Simulation summary

Mn4Rh3Pt (R-3m)
functional: r2SCAN
bulk modulus: 176 GPa

MoV2Se6 (#194)
functional: r²SCAN+rVV10
remark: the magnetic order is undecided
net magnetic moment μ: 0.24 μB per atom

Sc3Ge (#63)
functional: r2SCAN
theoretical density: 3.87 g/cm^3
E_hull (compound itself excluded from the hull): 48 meV per atom
atomisation energy per atom: 4.56 eV atom⁻¹
DOS(EF): 0.54 per eV per atom

IrO5As (#15)
functional: r²SCAN+rVV10
cell volume per atom: 12.5 A^3/atom

Sn2Ga2Ti (#3)
functional: r2SCAN
cell volume per atom: 23.4 A^3/atom

NbSn2Bi (P-1)
functional: r²SCAN+rVV10
net magnetic moment μ: 0.00 μB per atom

Cs4CNI3 (#160)
functional: diffusion Monte Carlo on cohesion (with LDA's fixed nodes, against r²SCAN)
ΔE_coh (DMC − DFT): 0.11 eV atom⁻¹

CdIrFe3 (#51)
functional: r2SCAN
cell volume per atom: 14.3 A^3/atom

In4Si (P-3)
functional: r2SCAN
theoretical density: 6.47 g/cm^3
atomisation energy per atom: 2.81 eV atom⁻¹
DOS(EF): 0.39 per eV per atom

Li4Mn2(CO3)3(O2)3 (R3c)
functional: r²SCAN+U
theoretical density: 2.56 g/cm^3
E_hull (compound itself excluded from the hull): 149 meV per atom

NaNbTe2 (R-3m)
functional: r2SCAN
largest site-resolved magnetic moment: 1.26 Bohr magnetons
μ0M: 0.00 T
Fermi-level spin polarization magnitude: 0.00 %

Pb2Ba3Ra2Te4 (#166)
functional: optB86b-vdW
formation energy from the elements: -1.41 eV atom⁻¹

CuMoAsS (#160)
functional: r²SCAN+rVV10
bulk modulus: 133 GPa

Ge3TaSb23Se43 (#146)
functional: r²SCAN+rVV10
theoretical density: 3.84 g/cm^3
E_hull (compound itself excluded from the hull): 93 meV per atom
atomisation energy per atom: 3.10 eV atom⁻¹

GeSi2O2 (#17), spin-unpolarized
functional: r2SCAN
cell volume per atom: 16.7 A^3/atom

Mg4Fe9Cu2Cd3Al10 (Pmmm)
functional: r²SCAN+rVV10
net magnetic moment μ: 0.00 μB per atom